Relaxed structures from a DFT study of atomic O adsorbed on Si-terminated Mo3Si(110) precovered with 3.0 CO per nm²

They can include metastable forms and reference structures, such as a clean host or a free molecule. Learned potentials proposed many of the starting structures, and made any amorphous part.

A slab (C4Mo48O5Si24), relaxed in rev-vdW-DF2 with the first 32 atoms held:
81
Lattice="11.9807 0 0 -3.9936 11.2955 0 0 0 22.5" pbc="T T F"
Si 5.99 0 6
Si 9.984 1.412 6
Si 1.997 2.824 6
Si 5.99 4.236 6
Si -1.997 5.648 6
Si 1.997 7.06 6
Si 5.99 8.472 6
Si -1.997 9.884 6
Mo 0.499 0.706 6.865
Mo 3.494 0.706 6.865
Mo -0.499 3.53 6.865
Mo 8.486 3.53 6.865
Mo 4.493 6.354 6.865
Mo 7.488 6.354 6.865
Mo 0.499 9.178 6.865
Mo 3.494 9.178 6.865
Mo 7.987 0.706 7.729
Mo 5.99 2.118 7.729
Mo 3.994 3.53 7.729
Mo 1.997 4.942 7.729
Mo 0 6.354 7.729
Mo -1.997 7.766 7.729
Mo 7.987 9.178 7.729
Mo 5.99 10.589 7.729
Mo 1.498 2.118 8.594
Mo 10.483 2.118 8.594
Mo 6.489 4.942 8.594
Mo 9.485 4.942 8.594
Mo 2.496 7.766 8.594
Mo 5.491 7.766 8.594
Mo -1.498 10.589 8.594
Mo 1.498 10.589 8.594
Si 3.974 1.407 9.44
Si 7.987 2.827 9.425
Si 0.001 4.234 9.431
Si 3.994 5.646 9.441
Si 7.989 7.053 9.426
Si 0.001 8.466 9.43
Si 3.987 9.883 9.436
Si 0.014 0.013 9.463
Mo 9.41 0.642 10.313
Mo 6.515 0.807 10.314
Mo 5.463 3.423 10.31
Mo 2.583 3.574 10.323
Mo 1.415 6.289 10.317
Mo -1.466 6.446 10.313
Mo -2.519 9.086 10.321
Mo 6.566 9.233 10.3
Mo -0.006 2.156 11.142
Mo 9.977 3.55 11.147
Mo 2.007 9.177 11.148
Mo 0.018 10.591 11.116
Mo 1.983 0.686 11.232
Mo 7.983 4.934 11.15
Mo 5.988 6.348 11.151
Mo 4.003 7.765 11.154
Mo 0.436 4.847 12.073
Mo 3.557 5.028 12.082
Mo 4.454 10.506 12.077
Mo 7.5 10.707 12.089
Mo 7.586 2.253 12.239
Mo 8.384 7.622 12.243
Mo 4.396 1.971 12.251
Mo -0.361 7.872 12.287
Si 6.059 0.056 12.674
Si 9.951 1.369 12.682
Si 2.041 2.925 12.705
Si 5.914 4.165 12.67
Si -1.925 5.716 12.676
Si 1.997 6.982 12.685
Si 6.028 8.552 12.686
Si -1.986 9.659 12.698
O -2.711 11.083 13.207
C 4.341 2.003 14.278
C 7.612 2.207 14.267
C -0.263 7.713 14.3
C 8.372 7.728 14.255
O 4.314 2.001 15.433
O 7.633 2.205 15.422
O 8.368 7.781 15.412
O -0.214 7.65 15.453

A slab (C4Mo48O5Si24), relaxed in rev-vdW-DF2 with the first 32 atoms held:
81
Lattice="11.9807 0 0 -3.9936 11.2955 0 0 0 22.5" pbc="T T F"
Si 5.99 0 6
Si 9.984 1.412 6
Si 1.997 2.824 6
Si 5.99 4.236 6
Si -1.997 5.648 6
Si 1.997 7.06 6
Si 5.99 8.472 6
Si -1.997 9.884 6
Mo 0.499 0.706 6.865
Mo 3.494 0.706 6.865
Mo -0.499 3.53 6.865
Mo 8.486 3.53 6.865
Mo 4.493 6.354 6.865
Mo 7.488 6.354 6.865
Mo 0.499 9.178 6.865
Mo 3.494 9.178 6.865
Mo 7.987 0.706 7.729
Mo 5.99 2.118 7.729
Mo 3.994 3.53 7.729
Mo 1.997 4.942 7.729
Mo 0 6.354 7.729
Mo -1.997 7.766 7.729
Mo 7.987 9.178 7.729
Mo 5.99 10.589 7.729
Mo 1.498 2.118 8.594
Mo 10.483 2.118 8.594
Mo 6.489 4.942 8.594
Mo 9.485 4.942 8.594
Mo 2.496 7.766 8.594
Mo 5.491 7.766 8.594
Mo -1.498 10.589 8.594
Mo 1.498 10.589 8.594
Si 0.001 0.019 9.435
Si 3.992 1.401 9.446
Si 7.987 2.826 9.435
Si 0.005 4.23 9.437
Si 4.005 5.642 9.442
Si 7.974 7.061 9.424
Si 0.007 8.466 9.438
Si 3.984 9.897 9.433
Mo 9.399 0.656 10.316
Mo 6.533 0.774 10.317
Mo 5.445 3.451 10.313
Mo 2.571 3.584 10.314
Mo 1.467 6.252 10.336
Mo -1.444 6.44 10.315
Mo -2.558 9.089 10.306
Mo 6.52 9.289 10.318
Mo 10.011 3.553 11.141
Mo 7.99 4.95 11.124
Mo 4.034 7.787 11.134
Mo 1.996 0.683 11.154
Mo 0.016 2.129 11.173
Mo 6.012 6.373 11.159
Mo 1.997 9.145 11.164
Mo -0.016 10.54 11.163
Mo 8.457 7.711 12.113
Mo -0.424 7.784 12.136
Mo 7.563 10.681 12.073
Mo 4.397 1.965 12.238
Mo 7.595 2.265 12.232
Mo 0.43 4.937 12.154
Mo 3.606 5.056 12.253
Mo 4.408 10.461 12.265
Si 6.04 0.053 12.66
Si 9.954 1.337 12.663
Si 2.038 2.916 12.67
Si 5.96 4.168 12.66
Si 9.93 5.679 12.682
Si 2.113 7.03 12.707
Si 6.07 8.54 12.693
Si -2.022 9.788 12.697
O 0.712 6.683 13.59
C 4.354 1.979 14.263
C 7.613 2.281 14.257
C 3.415 5.093 14.261
C 4.498 10.463 14.288
O 4.325 1.972 15.418
O 7.634 2.305 15.412
O 3.325 5.128 15.414
O 4.525 10.454 15.444

A slab (C4Mo48O5Si24), relaxed in rev-vdW-DF2 with the first 32 atoms held:
81
Lattice="11.9807 0 0 -3.9936 11.2955 0 0 0 22.5" pbc="T T F"
Si 5.99 0 6
Si 9.984 1.412 6
Si 1.997 2.824 6
Si 5.99 4.236 6
Si -1.997 5.648 6
Si 1.997 7.06 6
Si 5.99 8.472 6
Si -1.997 9.884 6
Mo 0.499 0.706 6.865
Mo 3.494 0.706 6.865
Mo -0.499 3.53 6.865
Mo 8.486 3.53 6.865
Mo 4.493 6.354 6.865
Mo 7.488 6.354 6.865
Mo 0.499 9.178 6.865
Mo 3.494 9.178 6.865
Mo 7.987 0.706 7.729
Mo 5.99 2.118 7.729
Mo 3.994 3.53 7.729
Mo 1.997 4.942 7.729
Mo 0 6.354 7.729
Mo -1.997 7.766 7.729
Mo 7.987 9.178 7.729
Mo 5.99 10.589 7.729
Mo 1.498 2.118 8.594
Mo 10.483 2.118 8.594
Mo 6.489 4.942 8.594
Mo 9.485 4.942 8.594
Mo 2.496 7.766 8.594
Mo 5.491 7.766 8.594
Mo -1.498 10.589 8.594
Mo 1.498 10.589 8.594
Si 3.972 1.407 9.441
Si 7.983 2.835 9.425
Si 0 4.233 9.43
Si 3.985 5.646 9.435
Si 7.988 7.052 9.427
Si 0.006 8.46 9.438
Si 3.986 9.882 9.43
Si 0.021 0.008 9.453
Mo 9.43 0.614 10.308
Mo 6.519 0.812 10.319
Mo 5.401 3.467 10.309
Mo 2.576 3.567 10.324
Mo 1.448 6.277 10.326
Mo -1.467 6.439 10.316
Mo -2.516 9.083 10.321
Mo 6.566 9.235 10.303
Mo -0.013 2.139 11.135
Mo 9.962 3.532 11.142
Mo 0.022 10.59 11.119
Mo 1.981 0.679 11.239
Mo 7.969 4.929 11.154
Mo 5.984 6.355 11.152
Mo 4.018 7.781 11.154
Mo 2.016 9.19 11.152
Mo 0.405 4.812 12.03
Mo 7.545 2.204 12.071
Mo 4.475 10.548 12.125
Mo 7.508 10.709 12.08
Mo 8.381 7.619 12.246
Mo 4.396 1.972 12.25
Mo 3.575 5.075 12.27
Mo -0.361 7.842 12.309
Si 6.046 0.044 12.686
Si 9.932 1.375 12.683
Si 2.039 2.934 12.694
Si 5.935 4.145 12.671
Si -1.934 5.702 12.674
Si 2.002 7.023 12.672
Si 6.028 8.556 12.689
Si -1.978 9.641 12.703
O -2.701 11.075 13.196
C 4.433 1.924 14.277
C 3.487 5.054 14.293
C -0.286 7.648 14.318
C 8.352 7.724 14.257
O 4.437 1.888 15.432
O 3.462 5.054 15.448
O 8.343 7.777 15.414
O -0.251 7.567 15.471

A slab (C4Mo48O5Si24), relaxed in rev-vdW-DF2 with the first 32 atoms held:
81
Lattice="11.9807 0 0 -3.9936 11.2955 0 0 0 22.5" pbc="T T F"
Si 5.99 0 6
Si 9.984 1.412 6
Si 1.997 2.824 6
Si 5.99 4.236 6
Si -1.997 5.648 6
Si 1.997 7.06 6
Si 5.99 8.472 6
Si -1.997 9.884 6
Mo 0.499 0.706 6.865
Mo 3.494 0.706 6.865
Mo -0.499 3.53 6.865
Mo 8.486 3.53 6.865
Mo 4.493 6.354 6.865
Mo 7.488 6.354 6.865
Mo 0.499 9.178 6.865
Mo 3.494 9.178 6.865
Mo 7.987 0.706 7.729
Mo 5.99 2.118 7.729
Mo 3.994 3.53 7.729
Mo 1.997 4.942 7.729
Mo 0 6.354 7.729
Mo -1.997 7.766 7.729
Mo 7.987 9.178 7.729
Mo 5.99 10.589 7.729
Mo 1.498 2.118 8.594
Mo 10.483 2.118 8.594
Mo 6.489 4.942 8.594
Mo 9.485 4.942 8.594
Mo 2.496 7.766 8.594
Mo 5.491 7.766 8.594
Mo -1.498 10.589 8.594
Mo 1.498 10.589 8.594
Si -0.002 0.006 9.433
Si 3.993 1.407 9.426
Si 7.99 2.834 9.433
Si 0.004 4.233 9.447
Si 3.994 5.647 9.447
Si 7.986 7.053 9.434
Si 0.001 8.478 9.435
Si 3.998 9.884 9.434
Mo 9.394 0.653 10.322
Mo 6.513 0.811 10.312
Mo 5.457 3.436 10.312
Mo 2.586 3.583 10.32
Mo 1.42 6.292 10.334
Mo -1.457 6.434 10.312
Mo -2.521 9.074 10.305
Mo 6.572 9.243 10.312
Mo 1.983 0.68 11.128
Mo -0.011 2.13 11.144
Mo 2.007 9.232 11.142
Mo 9.991 3.554 11.168
Mo 7.983 4.95 11.155
Mo 5.972 6.344 11.161
Mo 3.982 7.774 11.153
Mo -0.005 10.602 11.154
Mo 3.515 5.065 12.096
Mo 4.436 10.517 12.085
Mo 7.533 10.68 12.079
Mo 7.583 2.278 12.238
Mo 0.541 4.88 12.17
Mo 8.384 7.623 12.238
Mo -0.417 7.906 12.238
Mo 4.383 2.001 12.259
Si 6.062 0.105 12.681
Si 9.95 1.352 12.687
Si 2.003 2.779 12.664
Si 5.888 4.188 12.68
Si -1.906 5.717 12.677
Si 1.945 7.158 12.702
Si 6.014 8.549 12.68
Si -2.088 9.821 12.673
O 2.101 5.729 13.596
C 4.372 2.103 14.284
C 7.637 2.284 14.267
C 8.357 7.617 14.268
C -0.345 7.78 14.253
O 4.364 2.136 15.438
O 7.679 2.315 15.42
O 8.331 7.589 15.422
O -0.298 7.729 15.407
